At the r2SCAN+rVV10 level, rhodium cluster (5 atoms) on SiO2 (α-cristobalite, (101) surface, 4.9 NH2 per nm²) (lowest-energy flat-lying configuration) (remark: may include a change of the surface itself; the surface is metastable, as it has a lower form; the flat form isn't level) shows a shortest Rh-Rh distance within the cluster of 2.37 Å, a shortest distance to a surface N atom of 1.96 Å, a net Bader charge on the cluster of -0.19 e, a net Hirshfeld spin moment on the cluster of 3.0 μB and an adhesion energy against the free cluster frozen in this shape (positive if bound) of 3.21 eV.